First-principles data

Ga4GeTe3 [Pm-3m] was studied in r²SCAN+rVV10, where its magnetic moment equals 0.00 μB/atom.